First-principles data

amorphous phase of In-Ga-Zn-O with 4:1:1 cation stoichiometry, Zn atom (bonded to 4 O; 3.64 Å from the defect) at an O vacancy holding one H (charge +1; as H on metal; the missing O was bonded to 2 In and 2 Ga; nearest metals Ga at 1.8 Å, Ga at 2.0 Å, In at 2.3 Å, In at 2.4 Å and Ga at 3.4 Å)
functional: HSE06 on r2SCAN geometries
remark: such values missed their lab check; a learned potential made the glass
⁶⁷Zn quadrupole coupling C_Q (eQV_zz/h): -27.4 MHz

a-InGaZnO4 at a low density of 5.53 g/cm³, Zn atom (bonded to 5 O at 1.92 to 2.41 Å), melt-quench model no. 2, without defects
functional: DFT (r2SCAN)
remark: such values missed their lab check; a learned potential made the glass
⁶⁷Zn quadrupole coupling C_Q (eQV_zz/h): -17.8 MHz
EFG tensor asymmetry: 0.65

amorphous Ga-Zn-O with Ga:Zn = 1:5, Zn atom (bonded to 4 O; 3.70 Å from the defect) at interstitial H (charge -1; as a hydroxyl; nearest metals Zn at 2.3 Å, Zn at 2.4 Å, Ga at 2.5 Å, Zn at 2.5 Å and Zn at 2.6 Å)
functional: LAK on r2SCAN geometries
remark: such values missed their lab check; a learned potential made the glass; it may ionize in a larger cell; metals trap two of the electrons, and in HSE06 such forms are almost never as stable as charge +1; includes a lasting rearrangement of the glass
⁶⁷Zn quadrupole coupling C_Q (eQV_zz/h): -29.1 MHz

amorphous In-Zn oxide (In:Zn = 1:2), Zn atom (bonded to 4 O; to 5 O without the defect; 3.48 Å from the defect) at an O vacancy (charge 0; the missing O was bonded to 2 In and 2 Zn; nearest metals Zn at 1.7 Å, In at 1.8 Å, In at 2.1 Å, Zn at 2.9 Å and Zn at 3.5 Å)
functional: DFT (r2SCAN)
remark: such values missed their lab check; a learned potential made the glass; it may ionize in a larger cell
⁶⁷Zn quadrupole coupling C_Q (eQV_zz/h): -17.4 MHz
EFG tensor asymmetry: 0.24

amorphous Ga-Zn-O with Ga:Zn = 1:2, Zn atom (bonded to 4 O and 1 H; to 5 O without the defect; 1.66 Å from the defect) at an O vacancy holding one H (charge -1; as H on metal; the missing O was bonded to 2 Ga and 1 Zn; nearest metals Ga at 1.6 Å, Ga at 1.7 Å, Zn at 2.1 Å, Zn at 2.6 Å and Zn at 3.5 Å)
functional: DFT (r2SCAN)
remark: such values missed their lab check; a learned potential made the glass; metals trap two of the electrons, and in HSE06 such forms are almost never as stable as charge +1
⁶⁷Zn quadrupole coupling C_Q (eQV_zz/h): 22.4 MHz
EFG tensor asymmetry: 0.42

amorphous phase of In-Ga-Zn-O with 4:2:3 cation stoichiometry, Zn atom (bonded to 5 O; 3.54 Å from the defect) at interstitial H (charge +1; as a hydroxyl; nearest metals In at 2.6 Å, In at 2.7 Å, Zn at 2.9 Å, In at 3.2 Å and In at 3.3 Å)
functional: LAK on r2SCAN geometries
remark: such values missed their lab check; a learned potential made the glass
⁶⁷Zn quadrupole coupling C_Q (eQV_zz/h): 22.6 MHz

amorphous phase of In-Ga-Zn-O with 2:1:1 cation stoichiometry, Zn atom (bonded to 5 O; 3.67 Å from the defect) at interstitial H (charge -1; as H on metal; nearest metals In at 1.8 Å, In at 1.9 Å, Ga at 2.8 Å, In at 3.4 Å and Ga at 3.5 Å)
functional: HSE06 on r2SCAN geometries
remark: such values missed their lab check; a learned potential made the glass; usually not the lowest form at this charge
⁶⁷Zn quadrupole coupling C_Q (eQV_zz/h): -40.1 MHz

amorphous Ga-Zn-O with Ga:Zn = 1:1, Zn atom (bonded to 4 O at 1.87 to 2.02 Å), melt-quench model no. 1, without defects
functional: DFT (r2SCAN)
remark: such values missed their lab check; a learned potential made the glass
⁶⁷Zn quadrupole coupling C_Q (eQV_zz/h): -18.1 MHz
EFG tensor asymmetry: 0.18

amorphous In-Zn-O with In:Zn = 1:5, Zn atom (bonded to 4 O; 3.79 Å from the defect) at interstitial H (charge -1; as a hydroxyl; nearest metals Zn at 2.3 Å, Zn at 2.3 Å, In at 2.5 Å, Zn at 2.6 Å and Zn at 2.6 Å)
functional: LAK on r2SCAN geometries
remark: such values missed their lab check; a learned potential made the glass; it may ionize in a larger cell; metals trap two of the electrons, and in HSE06 such forms are almost never as stable as charge +1; includes a lasting rearrangement of the glass
⁶⁷Zn quadrupole coupling C_Q (eQV_zz/h): 14.1 MHz

amorphous In-Ga-Zn oxide (In:Ga:Zn = 1:3:6), Zn atom (bonded to 4 O; to 5 O without the defect; 2.39 Å from the defect) at an O vacancy (charge +2; the missing O was bonded to 1 Ga and 3 Zn; nearest metals Zn at 2.1 Å, Zn at 2.4 Å, Ga at 2.5 Å, Ga at 2.9 Å and Zn at 3.2 Å)
functional: DFT (r2SCAN)
remark: such values missed their lab check; a learned potential made the glass; the structure isn't a minimum in HSE06; includes a lasting rearrangement of the glass
⁶⁷Zn quadrupole coupling C_Q (eQV_zz/h): 10.0 MHz
EFG tensor asymmetry: 0.89

amorphous phase of In-Ga-Zn-O with 1:1:2 cation stoichiometry, Zn atom (bonded to 5 O at 1.98 to 2.12 Å), melt-quench model no. 6, without defects
functional: HSE06 on r2SCAN geometries
remark: such values missed their lab check; a learned potential made the glass
⁶⁷Zn quadrupole coupling C_Q (eQV_zz/h): 24.4 MHz

amorphous phase of In-Ga-Zn-O with 3:1:2 cation stoichiometry, Zn atom (bonded to 4 O at 1.95 to 2.01 Å), melt-quench model no. 5, without defects
functional: DFT (r2SCAN)
remark: such values missed their lab check; a learned potential made the glass; the sign means little, as η is near 1
⁶⁷Zn quadrupole coupling C_Q (eQV_zz/h): -12.0 MHz
EFG tensor asymmetry: 0.96

amorphous phase of In-Ga-Zn-O with 1:1:4 cation stoichiometry, Zn atom (bonded to 4 O; 3.98 Å from the defect) at interstitial H (charge -1; as H on metal; nearest metals Zn at 1.6 Å, Zn at 1.7 Å, Zn at 2.9 Å, Ga at 3.2 Å and In at 3.5 Å)
functional: DFT (r2SCAN)
remark: such values missed their lab check; a learned potential made the glass; usually not the lowest form at this charge; includes a lasting rearrangement of the glass
⁶⁷Zn quadrupole coupling C_Q (eQV_zz/h): 24.1 MHz
EFG tensor asymmetry: 0.21

amorphous phase of In-Ga-Zn-O with 5:1:6 cation stoichiometry, Zn atom (bonded to 4 O; 3.26 Å from the defect) at an O vacancy (charge +2; the missing O was bonded to 2 In and 1 Ga; nearest metals In at 2.2 Å, Ga at 2.5 Å, Zn at 3.2 Å, Zn at 3.3 Å and In at 3.3 Å)
functional: DFT (r2SCAN)
remark: such values missed their lab check; a learned potential made the glass; includes a lasting rearrangement of the glass
⁶⁷Zn quadrupole coupling C_Q (eQV_zz/h): -15.5 MHz
EFG tensor asymmetry: 0.27

amorphous phase of In-Ga-Zn-O with 1:3:2 cation stoichiometry, Zn atom (bonded to 4 O at 1.92 to 2.03 Å), melt-quench model no. 2, without defects
functional: DFT (r2SCAN)
remark: such values missed their lab check; a learned potential made the glass
⁶⁷Zn quadrupole coupling C_Q (eQV_zz/h): 24.4 MHz
EFG tensor asymmetry: 0.21

amorphous phase of In-Ga-Zn-O with 5:1:3 cation stoichiometry, Zn atom (bonded to 5 O; 3.82 Å from the defect) at an O vacancy (charge +2; the missing O was bonded to 3 In and 1 Ga; nearest metals In at 2.3 Å, In at 2.3 Å, Ga at 2.5 Å, In at 2.6 Å and In at 3.4 Å)
functional: HSE06 on r2SCAN geometries
remark: such values missed their lab check; a learned potential made the glass
⁶⁷Zn quadrupole coupling C_Q (eQV_zz/h): -7.4 MHz

amorphous In-Zn-O with In:Zn = 2:1, Zn atom (bonded to 4 O; 1.99 Å from the defect) at an O vacancy (charge +2; the missing O was bonded to 1 In and 3 Zn; nearest metals Zn at 2.0 Å, Zn at 2.0 Å, Zn at 2.3 Å, In at 2.7 Å and In at 3.3 Å)
functional: HSE06 on r2SCAN geometries
remark: such values missed their lab check; a learned potential made the glass
⁶⁷Zn quadrupole coupling C_Q (eQV_zz/h): -22.5 MHz

amorphous In-Zn-O with In:Zn = 1:3, Zn atom (bonded to 4 O; 3.62 Å from the defect) at an O vacancy (charge 0; the missing O was bonded to 4 Zn; nearest metals Zn at 1.5 Å, Zn at 1.9 Å, Zn at 2.2 Å, Zn at 2.3 Å and Zn at 3.3 Å)
functional: HSE06 on r2SCAN geometries
remark: such values missed their lab check; a learned potential made the glass; includes a lasting rearrangement of the glass
⁶⁷Zn quadrupole coupling C_Q (eQV_zz/h): -18.5 MHz

amorphous phase of In-Ga-Zn-O with 2:1:2 cation stoichiometry, Zn atom (bonded to 4 O at 1.88 to 1.97 Å), melt-quench model no. 2, without defects
functional: HSE06 on r2SCAN geometries
remark: such values missed their lab check; a learned potential made the glass
⁶⁷Zn quadrupole coupling C_Q (eQV_zz/h): -16.6 MHz

amorphous In-Ga-Zn oxide (In:Ga:Zn = 3:1:1), Zn atom (bonded to 4 O; 2.85 Å from the defect) at interstitial H (charge +1; as a hydroxyl; nearest metals Ga at 2.4 Å, Zn at 2.7 Å, Zn at 2.8 Å, Zn at 2.9 Å and Ga at 3.0 Å)
functional: HSE06 on r2SCAN geometries
remark: such values missed their lab check; a learned potential made the glass
⁶⁷Zn quadrupole coupling C_Q (eQV_zz/h): 28.8 MHz